Computed values

LDA predicts that In3AuSc4 [P4/mmm] (remark: doubtful: it includes the strain energy of another functional's geometry) has an E_f of -0.58 eV atom⁻¹.